Computed values

Crystal & Symmetry & System & experiment & Method & Remark & Result \\
\hline
sulvanite-type copper tantalum selenide & - & - & - & r2SCAN with the gap of HSE06, with independent particles & - & film extinction coefficient at 248 nm 1.46; thin-film refractive index (n) at λ = 248 nm 2.09 \\
In8As7P & F-43m & - & - & r2SCAN+rVV10 & - & shear modulus 29 GPa; Young modulus 76 GPa \\
Se5S & P2/c & - & - & r2SCAN & - & shear modulus 7 GPa; Young modulus 17 GPa \\
Li₄MgZn₁₂Ga₁₂ & No. 217 & - & - & r2SCAN & - & width of the photon-energy range with indefinite permittivity 0.00 eV; C*_ab 1; CIELAB L* 91; a* (+ red, − green) 0.00; CIE b* -1; lowest of the three principal plasma energies 4.16 eV \\
Ruddlesden-Popper Sr₃Mn₂O₇ & - & - & - & r2SCAN & without LO-TO splitting & top zone-centre optical mode 651 1/cm \\
Sc₇Ti₄N₁₂ & No. 2 & - & - & r2SCAN & - & ΔH_f -1.99 eV atom⁻¹ \\
FrPbAt₃ & No. 167 & (123̄2) face & - & r2SCAN+rVV10 & - & surface energy 0.20 J/m² \\
Pb₂P₃O₁₀ & No. 8 & - & - & r2SCAN+rVV10 & - & net spin moment 0.00 Bohr magnetons per atom \\
Cs₂RbInBiAs & No. 12 & temperature: 300 & - & Boltzmann equation in PET-MAD, on a structure that the potential relaxed and DFT didn't & - & coherence (tunnelling) conductivity normalised to total κ_L at 300 K (BTE, MLIP force constants) 23.00 %; relative weight of the four-phonon channel in the scattering of phonons that carry heat, from MLIP-based Boltzmann transport at 300 K 17.1 %; MFP below which phonons contribute 50% of κ_lat at 300 K (ML potential, BTE) 7.6 nm; MLIP lattice thermal conductivity in the a direction at 300 K from the phonon BTE 0.32 W/(m·K); MLIP-BTE κ_l ∥ b at 300 K 0.40 W/(m·K); lattice thermal conductivity κ_L in the c direction at 300 K from the phonon BTE with a machine learning interatomic potential 0.24 W/(m·K) \\
GeAsSe & No. 52 & - & density = 5.03 g/cm³ (X-ray density, X-ray diffraction) & HSE06+D3 & - & calculated minimum vertical gap between the valence and conduction bands 2.06 eV; volumetric mass density 5.22 g/cc; signed distance to the hull of all other phases (positive above) -6 meV per atom \\
HgGe₄Te₅ & No. 156 & - & - & r2SCAN+rVV10 & - & ΔH_f -0.04 eV atom⁻¹ \\
MgSi10C10 & R3m & - & - & HSE06 & - & net spin moment 0.00 Bohr magnetons per atom \\
Rb₂HfO₃ & No. 11 & - & - & r2SCAN0 & - & net spin moment 0.00 Bohr magnetons per atom \\
MgPo & P63/mmc & temperature: 900, bands: hse06, carriers: electrons, doping: 19 & - & r2SCAN's bands fitted to HSE06's (with spin-orbit coupling) & - & HSE06+SOC band gap of the bands used 0.10 eV \\
Si12C13P & I-4 & (150) surface & - & r2SCAN & - & surface energy 3.30 J/m² \\
MgAl₂SiP₄ & No. 121 & (102) face & - & r2SCAN+rVV10 & - & surface energy 1.09 J/m² \\